Calculated properties

NbOBrI, sheet, +1.5% biaxial strain in its plane / LAK / effective mass of electrons: 0.62 m_0
Pb2ZrTiO6 (space group P4/mmm), at 9 GPa / GGA-PBE (remark: doubtful) / effective mass of electrons: 0.76 m_0
2H-GaP / RPBE / effective mass of electrons: 0.18 m_0 [observed: GaP (zincblende, F-43m): electron mass = 0.35 m_e (X minimum)]
CdZnGeO$_{4}$ (space group #74), in the CdZnSnO$_{4}$ lattice / GGA-PBE / effective mass of electrons: 0.15 m_0
InAlO3 (space group R3m), on the lattice of GaAlO3 / DFT-LDA / effective mass of electrons: 0.18 m_0
TiO$_{2}$ (space group #225), in the HfO$_{2}$ lattice / r²SCAN+SOC / effective mass of electrons: 1.06 m_0 [observed: unstrained TiO2 (anatase, I41/amd): electron mass = 1 m_e (approximate)]
SnGeSiS6 (space group Cc), -2% biaxial strain in the (001) plane / GGA-PBE / effective mass of electrons: 0.54 m_0
LuAlO3 (space group R-3) / WC / effective mass of electrons: 0.46 m_0
Ga$_{2}$ScIn$_{3}$N$_{6}$ (space group #5) / rSCAN / effective mass of electrons: 0.15 m_0
Sc$_{3}$Ga$_{2}$AlN$_{6}$ (space group #156), +1.5% biaxial strain parallel to (0001) / GGA-PBE / effective mass of electrons: 0.26 m_0
YAlO$_{3}$ (space group #74), uniaxial strain ∥ [100]: -0.75% / GGA-PBEsol / effective mass of electrons: 0.79 m_0
WMoO6 (space group P4/nmm), at 10 GPa / GGA-PBE (remark: doubtful: the gap is so narrow that the bands may be inverted) / effective mass of electrons: 0.23 m_0
10H-ZnS / GGA-PBE / effective mass of electrons: 0.17 m_0 [observed: ZnS (hexagonal (C6v)): electron mass = 0.28 m_e (single crystal)]
BaPbSn2O6 (space group I4mm) / PBE+U / effective mass of electrons: 0.20 m_0
ordered SnS$_{0.6}$Se$_{1.4}$ (space group #8) / PBE+D3(BJ) / effective mass of electrons: 0.30 m_0
ordered BaZr$_{0.5}$Ti$_{0.5}$O$_{3}$ (space group #225) / GGA-PBE / effective mass of electrons: 0.61 m_0
normal spinel MnGa$_{2}$O$_{4}$ / r2SCAN meta-GGA / effective mass of electrons: 0.28 m_0
Ga$_{4}$Al$_{2}$As$_{5}$Sb (space group #6) / RPBE+D3 / effective mass of electrons: 0.04 m_0
cubic HfO2 (space group Fm-3m), at 3 GPa / GGA-PBE / effective mass of electrons: 0.84 m_0
SiPCl (space group #1), uniaxial strain ∥ [001]: -1.6% / PBEsol+D3(BJ) (remark: doubtful) / effective mass of electrons: 0.63 m_0
Tl$_{3}$NbSe$_{4}$ (space group #217) / revTPSS / effective mass of electrons: 1.27 m_0
ordered Cd$_{0.5}$Hg$_{0.5}$S (space group #115) / r2SCAN meta-GGA / effective mass of electrons: 0.07 m_0
HfSi$_{3}$C$_{4}$ (space group #156), at 3 gigapascals / GFN1-xTB (tight binding) (remark: doubtful) / effective mass of electrons: 2.89 m_0
beta-Si3N4 (space group P63/m), -0.75% biaxial strain in the (0001) plane / GGA-PBE / effective mass of electrons: 0.50 m_0 [observed: Si3N4 (amorphous): electron mass = 0.5 m_e (film, approximate value)]
ordered Mg$_{0.5}$Zn$_{0.5}$S$_{0.5}$Se$_{0.5}$ (space group #156) / r²SCAN+rVV10 / effective mass of electrons: 0.21 m_0
Cr$_{2}$GeO$_{4}$F$_{2}$ (space group #62) / GGA-PBEsol (remark: not the ground state) / effective mass of electrons: 1.36 m_0
LiLaTi$_{2}$O$_{6}$ (space group #25) / DFT-LDA (remark: doubtful) / effective mass of electrons: 0.79 m_0
Sn3ZnO4 (space group P-1) / PBE+D3(BJ) / effective mass of electrons: 0.47 m_0
SnO (space group #31), uniaxial strain ∥ [001]: +1% / PBE+D3(BJ) / effective mass of electrons: 0.32 m_0
WMoS4 (space group P-6m2), +2.4% biaxial strain in the (0001) plane, other dimensions held / PBEsol+SOC / effective mass of electrons: 0.61 m_0
Al8Te2Se3S3 (space group Cm), -2.25% biaxial strain in the (100) plane / rev-vdW-DF2 / effective mass of electrons: 0.46 m_0
Mg4CdO5 (space group Immm) / GGA-PBE (remark: doubtful: the cell isn't fully relaxed) / effective mass of electrons: 0.29 m_0